Simulation summary

a CoPtSi2(001) slab (space group P21, monoclinic) (thickness t = 14.1 Å) was studied in PBEsol, where its γ_surf equals 1.27 J/m2.

Within PBEsol, a HfGa2-type TiAl2(001) slab (thickness t = 12.1 Å) is found to have a γ_surf of 1.77 J/m2.

Within PET-MAD-S 1.6 (machine-learned potential), the (100) surface of MnP-type IrSi (space group Pnma) (8.3 Å film) is found to have a γ_surf of 2.65 J/m2.

a rock-salt zirconium nitride(001) slab (space group Fm-3m, cubic) (thickness t = 6.8 Å) was studied in PBEsol, where its γ_surf equals 1.61 J/m2.

The (110) surface of ThCl4 (space group I41/amd) (14.9 Å film) was studied in CHGNet 0.3.0 (machine-learned potential), where its γ_surf equals 0.15 J/m2.

Within CHGNet 0.3.0 (machine-learned potential), the (111) surface plane of cuprite (cuprous oxide) (thickness t = 5.0 Å) is found to have a γ_surf of 0.51 J/m2.

The (11-20) surface of Ga2Al2N3P (space group P3m1) (6.6 Å film) was studied in PBE, where its γ_surf equals 0.80 J/m2.

a Mg2Cl3Br(11-20) slab (space group P-6m2, hexagonal) (thickness t = 10.8 Å) was studied in LDA (remark: doubtful: it includes the strain energy of another functional's geometry), where its γ_surf equals 0.19 J/m2.

The (11-20) surface of ferroelectric LiTaO3 (space group R3c) (7.7 Å film) was studied in SevenNet-l3i5+D3(BJ) (machine-learned potential), where its γ_surf equals 1.59 J/m2.

The (100) surface of Sn2SSe (space group Pmn21) (4.1 Å film) was studied in vdW-DF (remark: doubtful: it includes the strain energy of another functional's geometry), where its γ_surf equals 0.25 J/m2.

Within PBE, a strontium hexaboride(110) slab (space group Pm-3m, cubic) (thickness t = 8.9 Å) is found to have a γ_surf of 2.84 J/m2.

Within PBEsol, the (010) surface plane of thenardite (sodium sulfate) (space group Fddd, orthorhombic) (thickness t = 7.3 Å) is found to have a γ_surf of 0.45 J/m2.

a delta-AuSn(10-10) slab (space group P63/mmc, hexagonal) (thickness t = 15.3 Å) was studied in r2SCAN+D3(BJ)-ATM (remark: doubtful: it includes the strain energy of another functional's geometry), where its γ_surf equals 0.73 J/m2.

The (001) surface of AgAl3 (space group P2/c) (12.1 Å film) was studied in LDA (remark: doubtful: it includes the strain energy of another functional's geometry), where its γ_surf equals 0.98 J/m2.

a Ti4Al2CN(10-10) slab (space group P-3m1, trigonal) (thickness t = 13.0 Å) was studied in PBEsol, where its γ_surf equals 2.83 J/m2.

a γ-TaNO(110) slab (thickness t = 3.7 Å) was studied in LDA (remark: doubtful: it includes the strain energy of another functional's geometry), where its γ_surf equals 1.13 J/m2.

a cobalt monogermanide(110) slab (space group Pm-3m, cubic) (thickness t = 6.1 Å) was studied in PBEsol, where its γ_surf equals 0.85 J/m2.

Within WC, the (11-20) surface of MoSi3C4 (space group P3m1) (6.2 Å film) (remark: doubtful: it includes the strain energy of another functional's geometry) is found to have a γ_surf of 2.56 J/m2.

The (11-20) surface of SnGeSe2 (space group R3m) (6.2 Å film) was studied in SevenNet-l3i5 (machine-learned potential), where its γ_surf equals 0.37 J/m2.

Within EAM (force field), a D022 titanium trialuminide(100) slab (thickness t = 5.7 Å) is found to have a γ_surf of 0.95 J/m2.

Within r2SCAN+D3(BJ), the (10-10) surface of Li2SnF6 (space group P-31m) (17.5 Å film) is found to have a γ_surf of 0.49 J/m2.

Within r2SCAN, the (0001) surface of hcp Mn (space group P63/mmc) (16.1 Å film) (remark: doubtful: it includes the strain energy of another functional's geometry) is found to have a γ_surf of 2.74 J/m2.

Within PBE, the (001) surface of ZrGeO4 (space group I41/a) (7.9 Å film) (remark: doubtful: it includes the strain energy of another functional's geometry) is found to have a γ_surf of 0.80 J/m2.

a CuSnP2(110) slab (space group I-42d, tetragonal) (thickness t = 5.9 Å) was studied in LDA (remark: doubtful: it includes the strain energy of another functional's geometry), where its γ_surf equals 0.92 J/m2.

The (100) surface of Cu3Al (space group Pmmn) (4.2 Å film) was studied in LDA (remark: doubtful: it includes the strain energy of another functional's geometry), where its γ_surf equals 1.65 J/m2.

The (11-20) surface of Pb2SeTe (space group R-3m) (4.4 Å film) was studied in PBE (remark: doubtful: it includes the strain energy of another functional's geometry), where its γ_surf equals 0.17 J/m2.

Within EAM (force field), the (11-20) surface of PdNi (space group R-3m) (8.0 Å film) is found to have a γ_surf of 1.76 J/m2.

an Au2Cu(0001) slab (space group P-3m1, trigonal) (thickness t = 20.1 Å) was studied in r2SCAN (remark: doubtful: it includes the strain energy of another functional's geometry), where its γ_surf equals 0.72 J/m2.

Within WC, a Ga3AlAs4(11-20) slab (space group P3m1, trigonal) (thickness t = 4.0 Å) (remark: doubtful: it includes the strain energy of another functional's geometry) is found to have a γ_surf of 0.57 J/m2.

Within r2SCAN, the (100) surface of TiPdSi2 (space group Pmn21) (5.9 Å film) (remark: doubtful: it includes the strain energy of another functional's geometry) is found to have a γ_surf of 1.22 J/m2.

a zinc-blende boron antimonide(110) slab (thickness t = 5.6 Å) was studied in r2SCAN+rVV10 (remark: doubtful: it includes the strain energy of another functional's geometry), where its γ_surf equals 1.47 J/m2.

Within PBE, a Co2NiSi6(10-10) slab (space group P-3m1, trigonal) (thickness t = 9.8 Å) (remark: doubtful: it includes the strain energy of another functional's geometry) is found to have a γ_surf of 1.81 J/m2.